compound	case	method	remark	isotropic ⁶⁷Zn hyperfine coupling a [MHz]	axial ⁶⁷Zn hyperfine coupling b (A∥ = a + 2b) [MHz]
cassiterite (SnO2)	Zn_Sn center, charge -1, spin 1/2, about Cs symmetry, nucleus: Zn with 6 O at 2.01 to 2.28 Å, part of the defect, 2.28 Å from the atom with the most spin	PBEsol on HSE06 geometries	the isotropic part lacks core polarization	-6.74	-0.08
B4 ZnO	(Cu_Zn–Si_Zn) defect complex, charge +2, spin 1/2, about C1 symmetry, nucleus: Zn with 4 O at 1.96 to 2.00 Å, 3.18 Å from the atom with the most spin	PBEsol on HSE06 geometries	the isotropic part lacks core polarization	0.97	1.59